Calculated properties

formula; system; method; effective CN of Pr; mean interatomic distance from Pr to its bonded neighbors [Å]; effective CN of Zr; mean interatomic distance from Zr to its bonded neighbors [Å]; effective CN of O; mean interatomic distance from O to its bonded neighbors [Å]
vacancy-compensated Pr-doped ZrO2 in the antipolar Pbca structure, 18.8% Pr on cation sites, 4.69% V_O on O sites; zero stress, one Zr26Pr6O61 special quasirandom structure (SQS); r²SCAN+rVV10; 7.1; 2.410; 6.5; 2.144; 3.3; 2.166